According to r²SCAN, LaMg5Ni2 [Immm] has a L* (CIELAB colour) of 84, a colour parameter a* of -1, a CIE 1976 b* coordinate of -3 and a chroma (C*ab) of 3. At the r²SCAN level, Pd₂Sc [Pnma] shows a R(450 nm) of 44 %, a R(550 nm) of 47 %, a R(633 nm) of 49 % and a R(650 nm) of 49 %. At the r²SCAN level, Ti4Zn5Ga2 [P2/m] shows a NN Ga–Ga separation of 2.49 Å, a first-neighbor distance r(Zn–Ga) of 2.54 Å, a NN Zn–Zn separation of 2.56 Å, a first-neighbor distance r(Ti–Ga) of 2.73 Å and a first-neighbor distance r(Ti–Zn) of 2.79 Å. At the r²SCAN level, K5Tl(CO3)Se3 [P-1] shows an energy separation ΔE to the next valence band of 0.04 eV. According to r²SCAN, Ca₄IrZn [C2/c] has an EFG tensor eigenvalue Vzz for Zn of 0.49 ×10²¹ V/m², an asymmetry parameter η of the Zn EFG tensor of 0.39, a magnitude of the Zn quadrupole coupling constant of 1.44 MHz and a maximum zinc nuclear quadrupole resonance (NQR) frequency of 0.421 MHz. At the r²SCAN level, Al₅Ba [P6/mmm] shows a hyperbolic bandwidth of 0.00 eV and a mean imaginary part of the interband dielectric function from 800 to 2500 nm of 47. At the r2SCAN shifted to the HSE06 gap level, Ag₅Ba₂BiS₆ [C2/m] shows a calculated onset energy in excess of the band gap Eg of 0.39 eV, a direct absorption edge (α = 10 μm⁻¹) of 2.86 eV, a direct optical absorption coefficient α at λ = 589 nm of 0.00 per μm and a photovoltaic efficiency limit of a 0.5 μm film from direct optical transitions of 12.7 %. At the HSE level, O₈TlVW₂ [P3̄m1] shows a calculated energy gap of 2.97 eV.